Simulation summary

compound; space group; functional; remark; result
H3 Li4 N3 Zn1; Imm2; HSE06 hybrid DFT; -; calculated bandgap 3.49 eV
Ir5 Ta1 Ti6; Immm; r2SCAN meta-GGA; -; "reflectance at 450 nm 52 %; reflectance at 550 nm 62 %; reflectance at 633 nm 63 %; reflectance at 650 nm 63 %"
Ca1 O20 P7 Y1; C2/c; r2SCAN meta-GGA; -; valence-band separation E_v1 − E_v2 0.00 eV
C12H8Hg2I4N6; P-1; r2SCAN+rVV10; -; ΔH_f 0.06 eV atom⁻¹
Cl4 Na1 Rh1; C2/c; HSE06 hybrid DFT; -; calculated bandgap 3.34 eV
O12 Ra1 Sr3 Zr4; Amm2; r2SCAN meta-GGA; -; "nearest-neighbour Zr–O distance 2.08 Å; nearest-neighbour Sr–O distance 2.55 Å; nearest-neighbour Ra–O distance 2.86 Å"
Ga1 La1 Ni2 P1; P4/nmm; r2SCAN meta-GGA; -; "reflectance at 450 nm 41 %; reflectance at 550 nm 44 %; reflectance at 633 nm 46 %; reflectance at 650 nm 48 %"
CaFe2Al; Pmma; r2SCAN meta-GGA; -; "Im ε_inter at ħω = 3 eV 11; Im ε_inter at ħω = 5 eV 4.7"
Ba1 Ir1 Sn1; P21/c; r2SCAN meta-GGA; -; ρλ figure of merit along the worst transport axis 62.6 ×10⁻¹⁶ Ω m²
As2 Ge5 Te8; C2/m; r2SCAN+rVV10; -; ρλ figure of merit along the worst transport axis 52.2 ×10⁻¹⁶ Ω m²
F1 H4 K1 O4; Pbca; r2SCAN meta-GGA; -; "convex hull distance ΔE_hull 192 meV atom⁻¹; atomization energy per atom 3.28 eV atom⁻¹; density 2.09 g/cc"
Bi6 Cl3 F1 O7; Pnma; r2SCAN shifted to the HSE06 gap with spin–orbit coupling; -; "zero-frequency electronic refractive index 2.31; high-frequency relative permittivity 5.35; RI at 589 nm 2.41; optical birefringence (λ → ∞) 0.126; 589 nm birefringence 0.143; Abbe no. 17"
Ge1 La1 Rh2 Sn1; P4/nmm; r2SCAN meta-GGA; -; Fermi-level DOS including spin-orbit effects 0.58 per eV per atom
C16H12Cl2HgN4O2; P-1; r2SCAN+rVV10; -; "5d-projected electron count per Hg site in the occupied bands 9.9; occupied Hg 5d band centre relative to the VBM -5.98 eV; 2p-projected electron count per C site in the occupied bands 2.6; occupied C 2p band centre relative to the VBM -5.11 eV; 2p-projected electron count per O site in the occupied bands 4.7; occupied O 2p band centre relative to the VBM -3.48 eV"
Ni3 Si4 Zr2; Cmce; r2SCAN meta-GGA; -; mean ε2 over 800–2500 nm (interband only, no Drude term) 33
Co2 Ni1; C2/m; r2SCAN meta-GGA; -; "electric field gradient V_zz at Ni 0.18 ×10²¹ V/m²; EFG asymmetry parameter η at the Ni site 0.02; magnitude of the Ni quadrupole coupling constant 0.692 MHz; highest zero-field quadrupole resonance frequency of the Ni nuclei 0.346 MHz"
Ho3WB7; Cmcm; r2SCAN meta-GGA; -; volume per atom 11.7 Å^3/atom
CsCl-type SmCd; -; r2SCAN meta-GGA; metallic, and in good metals electrons carry most of the heat; "B/G 2.53; longitudinal sound velocity v_L 3.28 km s⁻¹; transverse wave speed c_T 1.67 km s⁻¹; average acoustic velocity 1.87 km s⁻¹; Debye temperature 185 K; theoretical minimum κ_L 0.41 W m⁻¹ K⁻¹"
LiAl(NH2)4; P21/c; r2SCAN+rVV10; -; "magnitude of the Al quadrupole coupling constant 1.61 MHz; highest zero-field quadrupole resonance frequency of the Al nuclei 0.435 MHz"
half-Heusler LiMgBi; F-43m; r2SCAN+rVV10; -; "Bader partial charge averaged over Li sites 0.87 e; Bader partial charge averaged over Mg sites 1.52 e; Bader partial charge averaged over Bi sites -2.39 e"
Au3 Bi1 Pd4; I4/mmm; r2SCAN meta-GGA; -; "real part of the dielectric function at 633 nm -6.7; imaginary part of the dielectric constant at a wavelength of 633 nm 19"
Ag1 Sc1 Sn1; P63mc; r2SCAN meta-GGA; -; "optical absorption per unit volume of a small spherical particle in water between 400 and 700 nm 13 μm²/μm³; optical absorption per unit volume of a small spherical particle in water between 700 and 1350 nm 3.0 μm²/μm³"
F3 Ni1; R-3; r2SCAN+U; -; "modulus of rigidity 45.2 GPa; Young's modulus 107 GPa; transverse contraction ratio 0.19; density 4.48 g/cc; bulk modulus under hydrostatic loading 52.7 GPa; universal anisotropy factor A_U 2.1"
Co1 Cr3 V4; Pmmm; r2SCAN meta-GGA; -; "optical absorption per unit volume of a small spherical particle in water between 400 and 700 nm 7.9 μm²/μm³; optical absorption per unit volume of a small spherical particle in water between 700 and 1350 nm 4.2 μm²/μm³"